Computed values

When a neutral missing oxygen atom (VO) in trigonal SrZrTeO$_6$ [P312] (27-atom supercell, elemental reference states) is calculated with LDA (remark: doubtful: it includes the strain energy of another functional's geometry), the E$_{form}$ is 3.46 eV. We ran r2SCAN+D3(BJ)+SOC on tetragonal Ta-Nb compound Ta$_2$Nb$_5$ [I4/mmm] and found that its DOS near E$_F$ (about ±0.2 eV) is 1.422 states/eV per atom. We ran GGA-PBEsol on a (100)-oriented surface of monoclinic Nb-Ru-Co compound Nb$_4$Ru$_5$Co [C2/m] (t$_{film}$ = 13.3 Å) and found that its surface formation energy is 2.91 J m⁻². We ran HSE on a neutral silver antisite on the indium site (AgIn) in orthorhombic Sr-Ag-In compound SrAgIn$_2$ [Cmcm] (32-atom supercell) and found that its DOS near E$_F$ (about ±0.4 eV) is 0.338 states/eV per atom.